Q: What does LDA give for Cu6SbAsSe8 (Amm2) (+1.5% (001) biaxial strain)?
A: The electronic density of states near the Fermi level (within about 0.4 eV) is 0.399 states/eV per atom.

Task: estimate the MS2 result for PdPtCoFe9 (Pm).
Answer: electronic density of states near the Fermi level (within about 0.4 eV) 0.624 states/eV per atom, electron spin polarization in an energy window around E_F -45.98 % and largest atomic spin magnetic moment 2.886 Bohr magnetons

Task: estimate the SCAN result for MoWTaAsP2 (Cm).
Answer: electronic density of states near the Fermi level (within about 0.4 eV) 0.389 states/eV per atom

Q: What does r2SCAN give for NiPdRh4S8 (F-43m)?
A: The electronic density of states near the Fermi level (within about 0.4 eV) is 0.610 states/eV per atom.

Q: What does PBEsol give for W2Ti2SeSTe6 (Pm)?
A: The electronic density of states near the Fermi level (within about 0.4 eV) is 0.464 states/eV per atom.

Task: estimate the PBEsol result for chromium disulfide (Fd-3m).
Answer: electronic density of states near the Fermi level (within about 0.4 eV) 0.680 states/eV per atom, electron spin polarization in an energy window around E_F 77.20 % and largest atomic spin magnetic moment 2.116 Bohr magnetons

Q: What does revPBE give for Al3S4 (Fd-3m) (+3.38% shear strain between [001] and [110])?
A: The electronic density of states near the Fermi level (within about 0.4 eV) is 0.234 states/eV per atom.

Task: estimate the r2SCAN result for Sn3CuAu2 (P63/mcm) (under biaxial strain of +3% in the (0001) plane, other dimensions fixed).
Answer: electronic density of states near the Fermi level (within about 0.4 eV) 0.355 states/eV per atom

Q: What does LAK give for SnAlSr (P63/mmc)?
A: The electronic density of states near the Fermi level (within about 0.4 eV) is 0.206 states/eV per atom.

Task: estimate the RPBE result for MoTiS5 (Pmn21) (under an applied pressure of 3 GPa).
Answer: electronic density of states near the Fermi level (within about 0.4 eV) 0.567 states/eV per atom

Q: What does PBEsol give for Hf8N5 (P-4m2) (+2.4% uniaxial strain along [001])?
A: The electronic density of states near the Fermi level (within about 0.4 eV) is 0.426 states/eV per atom and the σ (uniaxial, tension positive) is 6.999 GPa.

Task: estimate the PBEsol result for Al3Hf3C5 (P63/mmc) (-0.5% (0001) biaxial strain).
Answer: electronic density of states near the Fermi level (within about 0.4 eV) 0.082 states/eV per atom, strain energy per atom 0.968 meV per atom and direction-averaged in-plane stress σ_ip (positive for tension) -2.647 GPa